r2SCAN meta-GGA gives MgCu₃ [P6₃/mmc] a bulk modulus of 108 GPa.